Computed values

| Compound | Case | Theory | Remark | TS bond length of the new Ti-O bond [Å] | TS bond length of the new Cl-Ga bond [Å] | TS bond length of the scissile Ti-Cl bond [Å] |
|---|---|---|---|---|---|---|
| amorphous InGaZnO4 with no terminating surface groups | reaction TiCl4 → TiCl3* + Cl* (dissociative adsorption), in-plane supercell area of 1.16 nm² | r2SCAN+rVV10 | one patch of a glass that a learned potential made | 1.85 | 3.06 | 3.00 |